DFT results

Crystal, Symmetry, Case, Theory, Result
Cu2GaBSe4, I-4, -, LDA, lattice constant a 5.337 Å; lattice parameter c 10.38 Å
TiTaC2, R-3m, "Zr on the Ta site, site fraction 1/8", GGA-PBEsol, electronic DOS in a window of about ±0.4 eV centered on the Fermi energy 0.274 states/eV per atom
Cd2SSe, P63mc, "(10-10) surface, 11.0 Å film", HSE06@PBE, theoretical minimum direct band gap 1.650 eV
LaLuO3 (lanthanum lutetium oxide), -, "(11-20) slab, thickness t ≈ 8 Å (ordered-cell indices), Sc substitution at the outermost La sites", GGA-PBE, ionization energy 4.91 eV